Crystal	Space group	Case	Theory	Remark	Result
In3BP4	P-43m, no. 215	under 0.5 GPa pressure	PBEsol	doubtful	hole mass (harmonic mean over directions) 0.463 m_e
Hf3NbN4	C2/c, no. 15	-	r2SCAN	doubtful: it includes the strain energy of another functional's geometry	formation energy -1.8 eV/atom